Formula & Space group & System & Theory & Remark & Result \\
\hline
SrCuSb & P63/mmc & +1% uniaxial strain along [0001] & PBE & doubtful & electronic density of states near the Fermi level (within about 0.2 eV) 0.084 states/eV per atom \\
Ni6SbS2 & I4mm & - & r²SCAN & - & formation energy per atom -0.3 eV atom⁻¹ \\